Within rVV10, Ta2Pt2Se5Te3 [P3m1, trigonal] is found to have a lowest optical phonon at the zone centre (negative if imaginary) of 16.07 cm⁻¹.
Within PET-OMat-S (machine-learned potential), Pb2Sn2HgS5 [Cm] is found to have a lowest optical phonon at the zone centre (negative if imaginary) of 24.97 cm⁻¹.
V2Co intermetallic [I4/mcm, tetragonal] was studied in hybrid DFT (HSE06), where its lowest optical phonon at the zone centre (negative if imaginary) equals 143.2 cm⁻¹.
scandium silver oxide (ScAg2O4) [I41/a, tetragonal] was studied in SevenNet-l3i5 (machine-learned potential), where its lowest optical phonon at the zone centre (negative if imaginary) equals 100.6 cm⁻¹.
Ca4Ni4Pb intermetallic [C2/m, monoclinic] was studied in DFT (PBEsol), where its lowest optical phonon at the zone centre (negative if imaginary) equals 61.76 cm⁻¹.
Within DFT (PBEsol), ScAlBr6 [Fm-3m] is found to have a lowest optical phonon at the zone centre (negative if imaginary) of -49.33 cm⁻¹, a mean electronic relative permittivity of 4.453, a long-wavelength refractive index (mean over directions) of 2.110 and a birefringence (extraordinary less ordinary index) of 0.000.
Pd9NiSb2 [P4/mmm] was studied in PET-OMat-S (machine-learned potential), where its lowest optical phonon at the zone centre (negative if imaginary) equals 59.35 cm⁻¹.
Within PET-OMat-S (machine-learned potential), Ti2Pt8Zn3InGa2 [I4/mmm, tetragonal] is found to have a lowest optical phonon at the zone centre (negative if imaginary) of 39.57 cm⁻¹.
WMoSi4C6 [P3m1, trigonal] was studied in SevenNet-0 (machine-learned potential), where its lowest optical phonon at the zone centre (negative if imaginary) equals 52.62 cm⁻¹.
Within PET-OMat-S (machine-learned potential), TaCu5 intermetallic [C2/m, monoclinic] is found to have a lowest optical phonon at the zone centre (negative if imaginary) of 70.79 cm⁻¹.
Within SevenNet-l3i5 (machine-learned potential), Be2Si2SbAs3 [C2, monoclinic] is found to have a lowest optical phonon at the zone centre (negative if imaginary) of 102.3 cm⁻¹.
Within SevenNet-0 (machine-learned potential), In2Ga2AsSb3 [R-3m, rhombohedral] is found to have a lowest optical phonon at the zone centre (negative if imaginary) of 30.12 cm⁻¹.
Within MACE-MPA-0 (machine-learned potential), AuSnCo6In4 intermetallic [P3m1, trigonal] is found to have a lowest optical phonon at the zone centre (negative if imaginary) of 36.42 cm⁻¹.
Nb3S2 [I4/mmm] was studied in GFN1-xTB (tight binding) (remark: doubtful: it relaxed to a cell whose proportions differ from the given one's by over 8%), where its lowest optical phonon at the zone centre (negative if imaginary) equals -90.33 cm⁻¹.
Within DFT (PBEsol), Cs2Zn2SbP [P-6m2, hexagonal] is found to have a lowest optical phonon at the zone centre (negative if imaginary) of 40.02 cm⁻¹, a reflectance at 589 nm of 32.99 %, a refractive index at 589 nm of 3.378, an extinction coefficient at 589 nm of 0.999, a refractive index at 193 nm of 1.162 and an extinction coefficient at 193 nm of 1.649.
C14H14N4O6 [P-1, triclinic] (at a pressure of 6 GPa) was studied in r²SCAN+D3(BJ), where its lowest optical phonon at the zone centre (negative if imaginary) equals 55.00 cm⁻¹.
CsSbH [C2/m, monoclinic] was studied in PET-MAD-S 1.6 (machine-learned potential), where its lowest optical phonon at the zone centre (negative if imaginary) equals 37.02 cm⁻¹.
Within MACE-MPA-0 (machine-learned potential), Fe4PtAl5 intermetallic [P4/mmm, tetragonal] is found to have a lowest optical phonon at the zone centre (negative if imaginary) of 77.24 cm⁻¹.
RaSnH6 [R-3] was studied in DFT (PBEsol), where its lowest optical phonon at the zone centre (negative if imaginary) equals 86.62 cm⁻¹.
SnGeSi4 [P-3m1] was studied in SevenNet-l3i5 (machine-learned potential), where its lowest optical phonon at the zone centre (negative if imaginary) equals 37.22 cm⁻¹.
Ni2RhAl5 intermetallic [Imm2, orthorhombic] was studied in SevenNet-l3i5 (machine-learned potential), where its lowest optical phonon at the zone centre (negative if imaginary) equals 58.16 cm⁻¹.
Within DFT (r2SCAN), CmCl3 [P63/m, hexagonal] is found to have a lowest optical phonon at the zone centre (negative if imaginary) of 63.61 cm⁻¹.
Co5Ir [P4/mmm] was studied in MACE-MPA-0 (machine-learned potential), where its lowest optical phonon at the zone centre (negative if imaginary) equals 89.04 cm⁻¹.
Ti2AgAl3 intermetallic [P63/mmc, hexagonal] was studied in EAM (force field) (remark: doubtful: it relaxed to a cell whose proportions differ from the given one's by over 8%), where its lowest optical phonon at the zone centre (negative if imaginary) equals -72.03 cm⁻¹.